Computed values

ZnSe–Mg0.8125Cd0.1875S heterointerface grown on Mg0.8125Cd0.1875S(001)
functional: HSE06 with spin–orbit coupling
conduction band offset (Mg0.8125Cd0.1875S relative to ZnSe): 0.237 eV
valence band offset (ZnSe relative to Mg0.8125Cd0.1875S): 1.39 eV
calculated energy gap of ZnSe: 2.27 eV
calculated energy gap of Mg0.8125Cd0.1875S: 3.90 eV

Pt3Sb on amorphous HfO2
functional: r2SCAN
remark: a learned potential made the glass; this method failed a lab check: effective work function on HfO₂
EWF: 4.79 eV

F-43m BN(100) on Fm-3m Ba2MgWO6(100)
functional: r²SCAN+rVV10 with HSE06 band edges
valence band offset (BN relative to Ba2MgWO6): 2.05 eV
conduction band offset (BN relative to Ba2MgWO6): 3.55 eV

ErOsIr in Imma, (103) surface
functional: r2SCAN
WF: 4.10 eV